Computed values

Calculations on an O atom (bonded to 2 Ga and 1 Zn; 3.43 Å from the defect) at an O vacancy holding one H (charge +1; as H on metal; the missing O was bonded to 2 Ga and 1 Zn; nearest metals Ga at 1.9 Å, Zn at 2.4 Å, Ga at 2.9 Å, Ga at 3.0 Å and In at 3.5 Å) in glassy InGaZnO$_{4}$ with DFT (r2SCAN) (remark: such values missed their lab check; a learned potential made the glass) yield a ¹⁷O quadrupolar coupling constant C_Q of 6.13 MHz and an asymmetry parameter η of the electric field gradient tensor of 0.33.
With LAK on r²SCAN geometries, we obtain for an O atom (bonded to 1 Ga and 3 Zn; 3.12 Å from the defect) at an O vacancy (charge +2; the missing O was bonded to 2 Ga and 2 Zn; nearest metals Zn at 1.6 Å, Zn at 2.1 Å, Ga at 2.4 Å, Ga at 2.9 Å and Zn at 3.1 Å) in amorphous Ga-Zn oxide (Ga:Zn = 1:2) (remark: such values missed their lab check; a learned potential made the glass; includes a lasting rearrangement of the glass) a ¹⁷O quadrupolar coupling constant C_Q of -2.55 MHz.
Calculations on an O atom (bonded to 3 In and 1 Ga; 2.93 Å from the defect) at interstitial H (charge -1; as a hydroxyl; nearest metals In at 2.6 Å, Ga at 2.8 Å, Ga at 2.8 Å, In at 2.9 Å and Ga at 3.0 Å) in amorphous In-Ga mixed oxide with a molar In-to-Ga ratio of 3:1 with HSE06 on r²SCAN geometries (remark: such values missed their lab check; a learned potential made the glass; it may ionize in a larger cell; metals trap two of the electrons, and in HSE06 such forms are almost never as stable as charge +1) yield a ¹⁷O quadrupolar coupling constant C_Q of 2.28 MHz.
With DFT (r2SCAN), we obtain for an O atom (bonded to 2 Ga and 1 Zn; 2.25 Å from the defect) at interstitial H (charge -1; as a hydroxyl; nearest metals Zn at 2.5 Å, Zn at 2.6 Å, In at 2.7 Å, Ga at 3.0 Å and Zn at 3.0 Å) in amorphous 1:3:6 indium-gallium-zinc oxide (remark: such values missed their lab check; a learned potential made the glass; it may ionize in a larger cell; metals trap two of the electrons, and in HSE06 such forms are almost never as stable as charge +1; includes a lasting rearrangement of the glass; the sign means little, as η is near 1) a ¹⁷O quadrupolar coupling constant C_Q of -4.78 MHz and an asymmetry parameter η of the electric field gradient tensor of 0.92.
With r²SCAN with semicore states, we obtain for an O atom (bonded to 2 In, 1 Ga and 1 Zn at 1.87 to 2.35 Å) in amorphous In-Ga-Zn oxide (In:Ga:Zn = 2:1:2) (defect-free, quenched sample 4) (remark: such values missed their lab check; a learned potential made the glass) a ¹⁷O quadrupolar coupling constant C_Q of -3.41 MHz.
Calculations on an O atom (bonded to 1 In, 1 Ga and 1 Zn; 2.79 Å from the defect) at an O vacancy (charge 0; the missing O was bonded to 2 In, 1 Ga and 1 Zn; nearest metals In at 1.7 Å, Zn at 1.9 Å, In at 2.5 Å, Ga at 2.6 Å and Zn at 3.5 Å) in amorphous 4:2:3 indium-gallium-zinc oxide with HSE06 on r²SCAN geometries (remark: such values missed their lab check; a learned potential made the glass; it may ionize in a larger cell) yield a ¹⁷O quadrupolar coupling constant C_Q of 5.32 MHz.
With DFT (r2SCAN), we obtain for an O atom (bonded to 3 Ga; 3.83 Å from the defect) at an O vacancy (charge +2; the missing O was bonded to 4 Ga; nearest metals Ga at 2.1 Å, Ga at 2.2 Å, Ga at 2.3 Å, Ga at 2.4 Å and Ga at 3.3 Å) in amorphous Ga2O3 (remark: such values missed their lab check; a learned potential made the glass) a ¹⁷O quadrupolar coupling constant C_Q of 5.50 MHz and an asymmetry parameter η of the electric field gradient tensor of 0.29.
Calculations on an O atom (bonded to 1 In, 1 Ga and 1 Zn; 2.75 Å from the defect) at interstitial H (charge +1; as a hydroxyl; nearest metals In at 2.7 Å, In at 2.8 Å, In at 2.9 Å, In at 2.9 Å and In at 3.0 Å) in amorphous 2:3:1 indium-gallium-zinc oxide with HSE06 on r²SCAN geometries (remark: such values missed their lab check; a learned potential made the glass) yield a ¹⁷O quadrupolar coupling constant C_Q of 5.50 MHz.
Calculations on an O atom (bonded to 3 In; 2.92 Å from the defect) at interstitial H (charge -1; as a hydroxyl; nearest metals In at 2.7 Å, In at 2.7 Å, In at 2.8 Å, In at 3.0 Å and In at 3.1 Å) in glassy In$_{2}$O$_{3}$ with DFT (r2SCAN) (remark: such values missed their lab check; a learned potential made the glass; it may ionize in a larger cell; metals trap two of the electrons, and in HSE06 such forms are almost never as stable as charge +1) yield a ¹⁷O quadrupolar coupling constant C_Q of 4.02 MHz and an asymmetry parameter η of the electric field gradient tensor of 0.57.
With HSE06 on r²SCAN geometries, we obtain for an O atom (bonded to 2 In and 2 Zn at 2.00 to 2.33 Å) in amorphous In-Zn mixed oxide with a molar In-to-Zn ratio of 1:1 (pristine structure from quench run 1) (remark: such values missed their lab check; a learned potential made the glass) a ¹⁷O quadrupolar coupling constant C_Q of 1.93 MHz.
With DFT (r2SCAN), we obtain for an O atom (bonded to 3 In and 1 Ga; 2.44 Å from the defect) at interstitial H (charge -1; as H on metal; nearest metals Ga at 1.7 Å, In at 1.9 Å, Zn at 2.2 Å, Ga at 3.0 Å and In at 3.4 Å) in amorphous 3:1:2 indium-gallium-zinc oxide (remark: such values missed their lab check; a learned potential made the glass; the structure isn't a minimum in HSE06; usually not the lowest form at this charge) a ¹⁷O quadrupolar coupling constant C_Q of -1.70 MHz and an asymmetry parameter η of the electric field gradient tensor of 0.32.
Calculations on an O atom (bonded to 2 Ga and 1 Zn; 2.80 Å from the defect) at interstitial H (charge -1; as H on metal; nearest metals Zn at 1.6 Å, In at 1.9 Å, In at 3.0 Å, Zn at 3.3 Å and Zn at 3.3 Å) in amorphous 2:2:1 indium-gallium-zinc oxide with DFT (r2SCAN) (remark: such values missed their lab check; a learned potential made the glass; usually not the lowest form at this charge; includes a lasting rearrangement of the glass) yield a ¹⁷O quadrupolar coupling constant C_Q of -4.88 MHz and an asymmetry parameter η of the electric field gradient tensor of 0.68.